Calculated properties

1. Mo1 S4 W1 (P-6m2): r2SCAN+D4 crystallographic density Dx 5.69 g cm⁻³, ΔE vs. competing phases 22 meV atom⁻¹
2. Sn2SI2 (R-3m): HSE06 calculated minimum vertical gap between the valence and conduction bands 1.19 eV